Formula, Symmetry, Theory, Result
CsNiGaF6, Imma, PBE+U, lattice constant a 7.339 Å; lattice constant b 7.419 Å; lattice constant c 10.41 Å
ordered Sn1.5Ge0.5C, P63mc, DFT-PBEsol, volume 20 Å³ per atom
ordered Sn0.2Ge0.7Si0.1, R3m, DFT-PBE, energy of formation 0.1 eV per atom
Ag2CoMnO4, I-4m2, DFT-PBEsol, density 7.415 g/cm³; mean distance to the nearest neighbour 1.963 Å; lattice constant a 4.364 Å; lattice constant c 9.258 Å; mean distance from the Ag site to its 6 nearest neighbours 2.401 Å